First-principles data

Calculations on trigonal WMoSe3S [P3m1] with r²SCAN+rVV10 yield a bulk modulus K of 53 GPa.
Calculations on orthorhombic AlGe [Cmc2_1] with DFT (r2SCAN) yield a bulk modulus K of 67 GPa.
With DFT (r2SCAN), we obtain for Y6NbO12 [R-3] a bulk modulus K of 162 GPa.
With DFT (r2SCAN), we obtain for Sr7Nb6O21 [R-3] a bulk modulus K of 144 GPa.
With DFT (r2SCAN), we obtain for orthorhombic Ni5Ir2Zn [Fmm2] a bulk modulus K of 229 GPa.
Calculations on triclinic BSeS [P-1] with r²SCAN+rVV10 yield a bulk modulus K of 16 GPa.
Calculations on tetragonal YAgSe2 [P-42_1m] with DFT (r2SCAN) yield a bulk modulus K of 59 GPa.
Calculations on C9H5N3S [P-1] with r²SCAN+rVV10 yield a bulk modulus K of 13 GPa.
Calculations on rhombohedral CrSnS2 [R-3m] with DFT (r2SCAN) yield a bulk modulus K of 68 GPa.
Calculations on monoclinic C8H4Cu3N7 [C2/c] with r²SCAN+rVV10 yield a bulk modulus K of 54 GPa.
With DFT (r2SCAN), we obtain for hexagonal V4AlC2P [P-6m2] a bulk modulus K of 202 GPa.
With DFT (r2SCAN), we obtain for triclinic Sn5O2(PO4)2 [P-1] a bulk modulus K of 18 GPa.